Calculated properties

CoPtF6 (P-31c), neutral Co interstitial, 48-atom cell by DFT-PBEsol => M_tot per cell 19 μ_B, largest local magnetic moment (spin contribution) 2.589 μ_B
Y3MoO6 (R-3), tungsten incorporated on the molybdenum sublattice (site 2 of 2), substituted fraction x = 1/4 by HISS (remark: doubtful: the cells may be in different spin or electronic states, so their differences needn't come from the stated change) => M_tot per cell 6 μ_B